Computed values

O3 Sc1 Y1 (Ibca, #73), point defect V_O, site 16f at 0.12 0.11 0.16 / r2SCAN with HSE06 band edges (remark: further charges may be stable) / transition level above valence band (+2/+1) 3.24 eV / transition level below conduction band (+2/+1) 2.38 eV / transition level above valence band (+1/0) 4.18 eV / transition level below conduction band (+1/0) 1.44 eV / transition level above valence band (0/-1) 5.08 eV / transition level below conduction band (0/-1) 0.54 eV
BaYCuSe3 (Cmcm), La on Ba's site / r2SCAN+rVV10 with HSE06 band edges (remark: further charges may be stable) / transition level above valence band (+1/0) 1.74 eV / transition level below conduction band (+1/0) 0.04 eV
Si2N2O (Cmc21), C on N's site next to C on N's site / PBE0 / transition level above valence band (+2/0) 0.99 eV / transition level above valence band (0/-1) 2.89 eV / transition level above valence band (-1/-2) 4.08 eV
HoAl3(BO3)4 (R32), B on Al's site / r2SCAN with HSE06 band edges (remark: further charges may be stable; 4f levels left out) / transition level above valence band (0/-2) 6.01 eV / transition level below conduction band (0/-2) 1.52 eV